AlCsF4 (space group I4_1/a) by r2SCAN -> bulk modulus K 19 GPa
TiTa4Si2Sb (space group I4/mcm) by r2SCAN -> bulk modulus K 201 GPa
BeK2F4 (space group Pnma) by r2SCAN -> bulk modulus K 36 GPa
α-V2Pb3O8 by r2SCAN -> bulk modulus K 38 GPa
Cd2PbBr6 (space group R-3m) by r²SCAN+rVV10 -> bulk modulus K 19 GPa
YLuSeS (space group R3m) by PBEsol -> bulk modulus K 97 GPa
Pt2PdSn (space group P4/mmm) by r2SCAN -> bulk modulus K 204 GPa
Co3SbTe2 (space group Cmcm) by r2SCAN -> bulk modulus K 91 GPa